First-principles data

* ring fragment cyclo[C(C(C)(CH3))CCC(C)CHCH] adsorbed on the Ru(0001) facet: rev-vdW-DF2 (remark: this method missed its lab check) formation energy (against CH4(g) and H2(g)) 10.46 eV